Calculated properties

amorphous InGaZnO4 of low density (4.75 g/cm³), O atom (neighbours Ga at 1.82 Å (which has 4 O), In at 2.10 Å (4 O), In at 2.23 Å (5 O); 3.16 Å from the defect) at an O vacancy (charge +2; the missing O was bonded to 1 In and 2 Zn; nearest metals In at 2.3 Å, Zn at 2.5 Å, Zn at 2.8 Å, Ga at 3.2 Å and Ga at 3.4 Å) | r2SCAN ΔSCF (remark: not checked against measurements; a learned potential made the glass; without the cell's charged background, about 0.2 eV higher per unit of positive charge) | core-level O 1s binding-energy shift (relative to its element's mean in the defect-free film) 0.48 eV
dehydrated a-SiO₂ surface carrying free OH groups (1.4 per nm²) alongside strained, exposed Si atoms, O atom (bonded to C, and to Si of the surface) of intact adsorbed acetic acid, coverage 0.69 × 10¹⁴ cm⁻² | PBEsol ΔSCF on r2SCAN+rVV10 geometries (remark: not checked against measurements; one small patch, and a learned potential made the glass; the surface is metastable, as it has a lower form; at best metastable, as a reacted form is lower) | core-level O 1s binding-energy shift (relative to O bonded to C in gaseous AcOH) 1.79 eV